DFT results

α-cristobalite SiO2(101) slab bearing 4.9 single silanols (≡Si-OH) per square nanometer of surface, band of the Si-O stretch of OH bonded to Si (mixed with the bend of OH bonded to Si; antisymmetric Si-O stretch of OH bonded to Si; 5 modes per cell) at the reacting site before the step Si-O-H* + HfCl4 → Si-O-HfCl3* + HCl (earlier: SiCl4 binds at O-H and loses Cl as HCl, then H2O replaces the grafted group's Cl with OH, releasing HCl (three times)), 1.6 nm² cell by r²SCAN+rVV10 → average interatomic distance in the bonds that stretch 1.630 angstrom, longitudinal Cartesian force constant between the bonded atoms 26.1 eV/Å², portion of the band attributable to the stated motion 59 %